Crystal	Space group	System	Functional	Remark	Result
Mg4SSe2Te	C222	C222 order	BLYP	doubtful: it includes the strain energy of another functional's geometry	formation energy from the elements -1.39 eV per atom
CaBr2	R-3m	-	r²SCAN0	-	computed energy gap 6.83 eV
Mg2LaRh	Cmcm	-	PET-MAD-S 1.6 (machine-learned potential)	-	formation energy from the elements -0.52 eV per atom
CrN	I4/mmm	-2% biaxial strain in the (110) plane	DFT-r2SCAN	-	total magnetic moment per atom 0.00 Bohr magnetons per atom